Computed values

We ran LDA on NaAgPbSnCl6 (R3) (remark: doubtful: it includes the strain energy of another functional's geometry) and found that its heat of formation is -1.20 eV atom⁻¹.

We ran SevenNet-l3i5 (machine-learned potential) on RbSr2O6I (R-3) and found that its heat of formation is -1.74 eV atom⁻¹.

We ran LDA on Y2InGaN4 (Amm2) and found that its heat of formation is -0.96 eV atom⁻¹.

We ran r2SCAN+rVV10 on CuAg3In2 (P2/m) and found that its heat of formation is 0.01 eV atom⁻¹.

When PoAlGaO4 (I-4m2) is calculated with SCAN+rVV10, the heat of formation is -1.89 eV atom⁻¹.

We ran GGA-PBEsol on ordered Al0.625In0.375 (Amm2) and found that its heat of formation is 0.17 eV atom⁻¹.

We ran vdW-DF2 on Rb5TlC2O6F2 (Pm) and found that its heat of formation is -2.09 eV atom⁻¹.

When SrCd2Br5Cl (Cm) is calculated with AM05 (remark: doubtful: it includes the strain energy of another functional's geometry), the heat of formation is -1.32 eV atom⁻¹.

We ran vdW-DF2 on K3RbGe2As4 (Cm) and found that its heat of formation is -0.45 eV atom⁻¹.

We ran SCAN on Ga3Al5 (Cmmm) and found that its heat of formation is 0.02 eV atom⁻¹.

We ran PET-OMat-S (machine-learned potential) on W2Ga (I4/mcm) and found that its heat of formation is 0.27 eV atom⁻¹.

We ran MS0 on Ca2ScTaO6 (R-3) and found that its heat of formation is -3.38 eV atom⁻¹.

We ran PET-OMat-S (machine-learned potential) on PbCdSSe (P63mc) and found that its heat of formation is -0.49 eV atom⁻¹.

We ran PET-OMat-S (machine-learned potential) on PrAgGa2Al (I-4m2) and found that its heat of formation is -0.49 eV atom⁻¹.

When Cd2C3 (C2/m) is calculated with r²SCAN, the heat of formation is 0.77 eV atom⁻¹.

We ran HSE06 on BaSrNi2Ru2Ge4 (C222) and found that its heat of formation is -0.53 eV atom⁻¹.